When rhombohedral InTlF₆ [R-3, #148] is calculated with r2SCAN, the elastic stiffness coefficient c33 is 68.42 GPa, the elastic stiffness coefficient c44 is 34.67 GPa, the Poisson's ratio (Voigt–Reuss–Hill average) is 0.229, the speed of sound (longitudinal, polycrystalline) is 2.888 km s⁻¹, the isotropic aggregate VS is 1.712 km s⁻¹ and the ΘD (elastic) is 228.9 K. We ran PBEsol on tetragonal Cr₅Cu [P4/mmm, #123] and found that its elastic stiffness coefficient c33 is 300.5 GPa, its elastic stiffness coefficient c44 is 98.64 GPa, its Poisson's ratio (Voigt–Reuss–Hill average) is 0.333, its speed of sound (longitudinal, polycrystalline) is 6.901 km s⁻¹, its isotropic aggregate VS is 3.455 km s⁻¹ and its ΘD (elastic) is 514.4 K. When tetragonal TaNb₆ [I4/mmm, #139] is calculated with PBEsol, the elastic stiffness coefficient c33 is 266.9 GPa, the elastic stiffness coefficient c44 is 20.66 GPa, the Poisson's ratio (Voigt–Reuss–Hill average) is 0.417, the speed of sound (longitudinal, polycrystalline) is 4.787 km s⁻¹, the isotropic aggregate VS is 1.804 km s⁻¹ and the ΘD (elastic) is 234.6 K. We ran r2SCAN on hexagonal Ti₂N₂Se [P6₃/mmc, #194] and found that its elastic stiffness coefficient c33 is 252.8 GPa, its elastic stiffness coefficient c44 is 66.20 GPa, its Poisson's ratio (Voigt–Reuss–Hill average) is 0.325, its speed of sound (longitudinal, polycrystalline) is 6.948 km s⁻¹, its isotropic aggregate VS is 3.541 km s⁻¹ and its ΘD (elastic) is 504.8 K. We ran HSE06 on Nb10Si7 [P-31m] and found that its elastic stiffness coefficient c33 is 386.4 GPa, its elastic stiffness coefficient c44 is 96.28 GPa, its Poisson's ratio (Voigt–Reuss–Hill average) is 0.260, its speed of sound (longitudinal, polycrystalline) is 7.229 km s⁻¹, its isotropic aggregate VS is 4.115 km s⁻¹ and its ΘD (elastic) is 542.9 K. We ran HSE06 on rhombohedral Sb₆MoO₁₂ [R-3, #148] and found that its elastic stiffness coefficient c33 is 70.96 GPa, its elastic stiffness coefficient c44 is 10.63 GPa, its Poisson's ratio (Voigt–Reuss–Hill average) is 0.196, its speed of sound (longitudinal, polycrystalline) is 2.231 km s⁻¹, its isotropic aggregate VS is 1.372 km s⁻¹ and its ΘD (elastic) is 174.6 K. We ran r2SCAN on rhombohedral RbLi₂BiCl₆ [R-3, #148] and found that its elastic stiffness coefficient c33 is 23.10 GPa, its elastic stiffness coefficient c44 is 5.25 GPa, its Poisson's ratio (Voigt–Reuss–Hill average) is 0.288, its speed of sound (longitudinal, polycrystalline) is 3.007 km s⁻¹, its isotropic aggregate VS is 1.641 km s⁻¹ and its ΘD (elastic) is 175.4 K. When tetragonal LuMgSn₂ [P4/nmm, #129] is calculated with PBEsol, the elastic stiffness coefficient c33 is 95.50 GPa, the elastic stiffness coefficient c44 is 41.52 GPa, the Poisson's ratio (Voigt–Reuss–Hill average) is 0.261, the speed of sound (longitudinal, polycrystalline) is 3.746 km s⁻¹, the isotropic aggregate VS is 2.132 km s⁻¹ and the ΘD (elastic) is 246.7 K. When tetragonal Rb₂SnH₅F [I4mm, #107] is calculated with AM05, the elastic stiffness coefficient c33 is 19.95 GPa, the elastic stiffness coefficient c44 is 6.16 GPa, the Poisson's ratio (Voigt–Reuss–Hill average) is 0.294, the speed of sound (longitudinal, polycrystalline) is 2.655 km s⁻¹, the isotropic aggregate VS is 1.435 km s⁻¹ and the ΘD (elastic) is 182.0 K. We ran BEEF-vdW on hexagonal HfTaAl [P6₃/mmc, #194] and found that its elastic stiffness coefficient c33 is 330.7 GPa, its elastic stiffness coefficient c44 is 61.82 GPa, its Poisson's ratio (Voigt–Reuss–Hill average) is 0.279, its speed of sound (longitudinal, polycrystalline) is 4.617 km s⁻¹, its isotropic aggregate VS is 2.556 km s⁻¹ and its ΘD (elastic) is 320.9 K. We ran r2SCAN on tetragonal PdAg₄Zn₄ [I4/mmm, #139] and found that its elastic stiffness coefficient c33 is 113.5 GPa, its elastic stiffness coefficient c44 is 58.24 GPa, its Poisson's ratio (Voigt–Reuss–Hill average) is 0.412, its speed of sound (longitudinal, polycrystalline) is 3.840 km s⁻¹, its isotropic aggregate VS is 1.485 km s⁻¹ and its ΘD (elastic) is 201.3 K. We ran HSE06 on tetragonal TiAl₄ [I4/m, #87] and found that its elastic stiffness coefficient c33 is 158.6 GPa, its elastic stiffness coefficient c44 is 57.68 GPa and its Poisson's ratio (Voigt–Reuss–Hill average) is 0.325. When tetragonal MgTl₂Se₄ [P-42m, #111] is calculated with PBEsol, the elastic stiffness coefficient c33 is 33.81 GPa, the elastic stiffness coefficient c44 is 19.69 GPa, the Poisson's ratio (Voigt–Reuss–Hill average) is 0.291, the speed of sound (longitudinal, polycrystalline) is 2.770 km s⁻¹, the isotropic aggregate VS is 1.504 km s⁻¹ and the ΘD (elastic) is 163.1 K. When Sr3Nb2TiO9 [P-3m1] is calculated with PBEsol, the elastic stiffness coefficient c33 is 289.6 GPa, the elastic stiffness coefficient c44 is 116.5 GPa, the Poisson's ratio (Voigt–Reuss–Hill average) is 0.276, the speed of sound (longitudinal, polycrystalline) is 7.485 km s⁻¹, the isotropic aggregate VS is 4.163 km s⁻¹ and the ΘD (elastic) is 593.5 K. When tetragonal HfTiPd₂Ge₄ [P4mm, #99] is calculated with HISS, the elastic stiffness coefficient c33 is 211.1 GPa, the elastic stiffness coefficient c44 is 78.00 GPa, the Poisson's ratio (Voigt–Reuss–Hill average) is 0.288, the speed of sound (longitudinal, polycrystalline) is 4.899 km s⁻¹, the isotropic aggregate VS is 2.672 km s⁻¹ and the ΘD (elastic) is 351.1 K. We ran r2SCAN on hexagonal Hf₃Zr₃GeSi₂ [P-62m, #189] and found that its elastic stiffness coefficient c33 is 193.2 GPa, its elastic stiffness coefficient c44 is 92.90 GPa, its Poisson's ratio (Voigt–Reuss–Hill average) is 0.259, its speed of sound (longitudinal, polycrystalline) is 5.204 km s⁻¹, its isotropic aggregate VS is 2.968 km s⁻¹ and its ΘD (elastic) is 364.4 K. We ran r2SCAN on tetragonal Zr₂Ti₄TaMoGe₄ [I4mm, #107] and found that its elastic stiffness coefficient c33 is 303.0 GPa, its elastic stiffness coefficient c44 is 58.74 GPa, its Poisson's ratio (Voigt–Reuss–Hill average) is 0.320, its speed of sound (longitudinal, polycrystalline) is 5.553 km s⁻¹, its isotropic aggregate VS is 2.858 km s⁻¹ and its ΘD (elastic) is 371.7 K. We ran AM05 on tetragonal CsLi₂Cl₃ [P-4m2, #115] (cell parameters taken from CsLi₂Br₃) and found that its elastic stiffness coefficient c33 is 16.46 GPa, its elastic stiffness coefficient c44 is 5.62 GPa, its Poisson's ratio (Voigt–Reuss–Hill average) is 0.222, its speed of sound (longitudinal, polycrystalline) is 2.728 km s⁻¹, its isotropic aggregate VS is 1.631 km s⁻¹ and its ΘD (elastic) is 171.2 K. When rhombohedral ScCo₂Ga₄ [R-3m, #166] (cell parameters taken from ScIr₂Ga₄) is calculated with r2SCAN, the elastic stiffness coefficient c33 is 138.4 GPa, the elastic stiffness coefficient c44 is 32.57 GPa, the Poisson's ratio (Voigt–Reuss–Hill average) is 0.307, the speed of sound (longitudinal, polycrystalline) is 4.393 km s⁻¹, the isotropic aggregate VS is 2.318 km s⁻¹ and the ΘD (elastic) is 306.1 K. We ran PBEsol on tetragonal ScZr₄TiSi₄ [P4/m, #83] and found that its elastic stiffness coefficient c33 is 200.3 GPa, its elastic stiffness coefficient c44 is 117.9 GPa, its Poisson's ratio (Voigt–Reuss–Hill average) is 0.230, its speed of sound (longitudinal, polycrystalline) is 6.933 km s⁻¹, its isotropic aggregate VS is 4.106 km s⁻¹ and its ΘD (elastic) is 519.0 K. When Hf4Pd5In [P4/mmm] is calculated with PBEsol, the elastic stiffness coefficient c33 is 175.4 GPa, the elastic stiffness coefficient c44 is 42.06 GPa, the Poisson's ratio (Voigt–Reuss–Hill average) is 0.391, the speed of sound (longitudinal, polycrystalline) is 3.882 km s⁻¹, the isotropic aggregate VS is 1.641 km s⁻¹ and the ΘD (elastic) is 211.8 K. We ran r2SCAN on tetragonal Ni₄BPb [P4/mmm, #123] and found that its elastic stiffness coefficient c33 is 244.0 GPa, its elastic stiffness coefficient c44 is 32.72 GPa, its Poisson's ratio (Voigt–Reuss–Hill average) is 0.362, its speed of sound (longitudinal, polycrystalline) is 4.725 km s⁻¹, its isotropic aggregate VS is 2.197 km s⁻¹ and its ΘD (elastic) is 314.7 K. When rhombohedral PZO [R-3, #148] is calculated with HSE06 (remark: doubtful: it relaxed to a cell whose proportions differ from the given one's by over 8%), the elastic stiffness coefficient c33 is 4.74 GPa, the elastic stiffness coefficient c44 is 4.65 GPa, the Poisson's ratio (Voigt–Reuss–Hill average) is 0.240, the speed of sound (longitudinal, polycrystalline) is 2.811 km s⁻¹, the isotropic aggregate VS is 1.645 km s⁻¹ and the ΘD (elastic) is 204.1 K. When tetragonal lithium aluminum disulfide [I-42d, #122] is calculated with LDA, the elastic stiffness coefficient c33 is 69.22 GPa, the elastic stiffness coefficient c44 is 35.82 GPa, the Poisson's ratio (Voigt–Reuss–Hill average) is 0.309, the speed of sound (longitudinal, polycrystalline) is 6.241 km s⁻¹, the isotropic aggregate VS is 3.282 km s⁻¹ and the ΘD (elastic) is 409.2 K.